Calculated properties

* Ti3Sn in Cmcm, -4.5% biaxial strain in the (001) plane, other dimensions held: r2SCAN meta-GGA density of states within about 0.2 eV of the Fermi level 0.777 states/eV per atom, energy relative to the unstrained cell 75.48 meV/atom, mean in-plane stress, positive in tension -16.85 GPa
* Ca3CoC4 in C2/m: optB86b-vdW density of states within about 0.2 eV of the Fermi level 0.316 states/eV per atom
* Au2Cu in Cmcm, biaxially strained by -1% in the (001) plane: GGA-PBEsol density of states within about 0.2 eV of the Fermi level 0.269 states/eV per atom, energy relative to the unstrained cell 1.644 meV/atom, mean in-plane stress, positive in tension -1.655 GPa
* In3GaAs4 in R-3m: r2SCAN meta-GGA density of states within about 0.2 eV of the Fermi level 0.487 states/eV per atom
* Ca2PdAu3In2 in P3m1, biaxially strained by +1% in the (0001) plane: rev-vdW-DF2 density of states within about 0.2 eV of the Fermi level 0.477 states/eV per atom
* LaZrC2 in R-3m, lattice parameters set to LaZrN2 values: OFR2 density of states within about 0.2 eV of the Fermi level 0.704 states/eV per atom, mean Fermi velocity 3.798 10⁵ m/s
* PtZn2Ge in P63/mmc: HSE06 hybrid DFT density of states within about 0.2 eV of the Fermi level 0.150 states/eV per atom
* TaNbRu3Co3 in P-4m2: r2SCAN+rVV10 density of states within about 0.2 eV of the Fermi level 1.025 states/eV per atom